1. ordered Sc2Sn0.5Si0.5S (#119): r²SCAN formation energy -1.37 eV/atom
2. IFCl2 (#2): rVV10 formation energy -0.83 eV/atom